DFT results

MgCdZn₅Se₇ (R3m) by HSE06 hybrid DFT => calculated smallest valence-to-conduction band gap at the same k-point 2.114 eV
InAlZnO₄ (R3m) by r2SCAN meta-GGA => enthalpy of formation -2.33 eV/atom
Pb2Cd3SSe4 (Imm2) by optB86b-vdW => calculated smallest valence-to-conduction band gap at the same k-point 0.882 eV
InAu₂AsS₄ (P1) by r2SCAN meta-GGA => effective mass of electrons 0.69 m_0